First-principles data

crystal	symmetry	theory	result
V3OBr6	C2/m	r²SCAN+rVV10	smallest vertical gap to the next band up among states near the conduction band edge 0.00 eV; minimum energy spacing between the highest and second-highest valence bands near the band edge 0.04 eV
SnBa$_2$TeO$_6$	Fm-3m, #225	r²SCAN+rVV10	effective mass of electrons 0.27 m_e
Nb$_3$As$_2$Se$_5$	I4mm, #107	r2SCAN	E$_g$^dir (r2SCAN starting bands) 1.14 eV
ThRhBi	F-43m	r2SCAN	crystallographic density D$_x$ 11.53 g/cm^3; energy above the convex hull of competing phases -208 meV per atom; atomization energy per atom 5.53 eV atom⁻¹